Q: What does r2SCAN+rVV10 give for polar orthorhombic (space group No. 29, Pca2_1) Hf0.5Zr0.5O2 containing V on 12.5% of cation sites and compensating cation-site vacancies on 3.12% of cation sites (stress-free, single Zr14Hf13V4O64 special quasirandom structure, collective polarization reversal through the nonpolar tetragonal intermediate) (remark: not checked against measurements; the tetragonal structure is distorted; the reversed state isn't stable)?
A: The energy barrier to the tetragonal phase is 17.1 meV per formula unit.

Q: What does r2SCAN+rVV10 give for Ga-substituted polar orthorhombic ZrO2 with Ga on 12.5% of cation sites and 3.12% of the O sites vacant to compensate it (stress-free, single Zr28Ga4O62 special quasirandom structure, collective polarization reversal through the nonpolar tetragonal intermediate) (remark: not checked against measurements; the polar phase is strongly distorted; the reversed state isn't stable)?
A: The energy barrier to the tetragonal phase is 3.8 meV per formula unit.